Computed values

compound  space group  system  functional  remark  result  measured
CdHgZn2Se4  No. 38  -  PET-OMat-S (machine-learned potential)  -  formation energy from the elements -0.54 eV atom⁻¹  -
In3GaSe2S2  No. 160  ε_biax = -1% in the (0001) plane  r2SCAN+D3(BJ)  -  unit cell dimension a 3.837 Å; cell length c 49.53 Å; theoretical density 5.019 g/cm^3; mean distance to the closest neighbouring atom 2.528 Å; min. S–1NN distance 2.514 Å; longest S bond length in the first coordination shell 2.516 Å  -
BaAgAl3  No. 107  -  PET-OMAD-S (machine-learned potential)  without LO-TO splitting  maximum zone-center phonon frequency (no LO-TO splitting) 269 1/cm  -
Rb2CsKAg4Se4  No. 12  -  DFT-HSE06  -  volume 30.6 A^3/atom  -
La3Zn3Si2Ge  No. 155  -  HSEsol  -  volume 22.3 A^3/atom  -
NbTi2C2N  No. 156  -  MACE-MPA-0 (machine-learned potential)  without LO-TO splitting  maximum zone-center phonon frequency (no LO-TO splitting) 659 1/cm  -
zinc-blende MgSe  -  -  DFT-PBEsol  -  formation energy from the elements -1.21 eV atom⁻¹  MgSe (phase not stated): formation enthalpy -65.2 kcal/mol (298 K)
ScHfP2  C2/m  -  DFT-r2SCAN  -  theoretical bandgap energy 0.00 eV  -
Ag3Ge  Pm-3m  -  vdW-DF3-opt2  -  electronic DOS in a window of about ±0.2 eV centered on the Fermi energy 0.330 states/eV per atom; ⟨vF⟩ 10.05 10⁵ m/s  -
La3GaO  Pm-3m  -  DFT-HSE06  doubtful: it includes the strain energy of another functional's geometry  formation energy from the elements -1.49 eV atom⁻¹  -
Ag2CdVTe4  No. 121  -1.5% strain applied along the [001] axis  PBEsol+SOC  -  electronic DOS in a window of about ±0.2 eV centered on the Fermi energy 0.408 states/eV per atom; largest atomic spin magnetic moment 1.293 Bohr magnetons; largest absolute orbital contribution to an atom's magnetic moment 0.024 Bohr magnetons  -
Sr2CdO3  No. 164  in the unit cell of Ca2CdO3  DFT-HSE06  -  theoretical bandgap energy 4.21 eV  -